DFT results

DFT-r2SCAN gives CaY2Bi2HfO4 (Amm2) a magnetic moment per atom of 0.0 Bohr magnetons per atom.

HSE06+D3 predicts that Ga8WO12Se2 (Pm) has a magnetic moment per atom of 0.0 Bohr magnetons per atom.

r2SCAN+D4 predicts that Ga4Ge3SiSe4 (P-3m1) has a magnetic moment per atom of 0.0 Bohr magnetons per atom.

DFT-PBEsol gives Hf4CN3 (Pmmm) a magnetic moment per atom of 0.0 Bohr magnetons per atom.

DFT-HSE06 gives ScHO (R-3m) a magnetic moment per atom of 0.0 Bohr magnetons per atom.

DFT-r2SCAN gives MgWSiO6 (P312) a magnetic moment per atom of 0.0 Bohr magnetons per atom.

DFT-r2SCAN predicts that Sc4SbSeBr4 (P-3m1) has a magnetic moment per atom of 0.0 Bohr magnetons per atom.

r2SCAN+U gives NiCoO2 (R-3m) a magnetic moment per atom of 0.2 Bohr magnetons per atom.

DFT-r2SCAN gives Nb12Ge3Sb (Fm-3) a magnetic moment per atom of 0.0 Bohr magnetons per atom.

DFT-r2SCAN gives Mg2VN2 (P-3m1) a magnetic moment per atom of 0.0 Bohr magnetons per atom.

r2SCAN+rVV10 predicts that Bi2MgTe4 (Fd-3m) has a magnetic moment per atom of 0.0 Bohr magnetons per atom.

r2SCAN+rVV10 gives TaW2As3 (P-6m2) a magnetic moment per atom of 0.0 Bohr magnetons per atom.